Compound, Case, Theory, Remark, Impurity segregation energy at the most favourable site with respect to a substitutional lattice site in bulk CuAl₂ (negative = exothermic) [eV]
Ta_Al substitution at the CSL Σ5 (310)[001] symmetric tilt boundary in θ CuAl₂, one impurity atom per 0.91 nm², r²SCAN, not checked against measurements, -0.40